Computed values

Calculations on the band of the symmetric Si-Cl stretch of Cl bonded to Si (mixed with the symmetric Ge-Si stretch of Si bonded to two Cl and two Ge; one mode per cell) at the reacting site after the step SiCl2(g) → SiCl2* (at the two atoms of one dimer (bare Ge and bare Ge)) on Si(001)-(2×1) slab with the remaining surface sites passivated by hydrogen (2.4 nm² supercell) with DFT-PBEsol (remark: the product may have lower forms) yield a harmonic wavenumber of 542 cm-1.

With r²SCAN+rVV10, we obtain for the band of the umbrella of CH3 bonded to N (2 modes per cell) at the reacting site after the step O-H* + O-Hf(C5H5)(NMe2)2* → (O)2Hf(C5H5)(NMe2)* + HNMe2 (earlier: HfCp(NMe2)3 binds at O-H and loses NMe2 as HNMe2) on amorphous SiO2 surface carrying 4.1 × 10¹⁴ OH/cm² (1.5 nm² supercell) (remark: such values missed their lab check in r2SCAN+rVV10; one small patch, and a learned potential made the glass; the product may have lower forms) a harmonic wavenumber (intensity-weighted mean) of 1451 cm-1.

Calculations on the band of the antisymmetric Si-N stretch of NH bonded to two Si (mixed with the bend of NH bonded to two Si; one mode per cell) at the reacting site before the step N-H* + MoF6 → N-MoF5* + HF on β-Si3N4(0001) with 6.0 NH2/nm² and 6.0 NH/nm² (1.5 nm² supercell) with DFT-PBEsol (remark: such values missed their lab check in r2SCAN+rVV10; less sure, as it couples to atoms that were held) yield a harmonic wavenumber of 931 cm-1.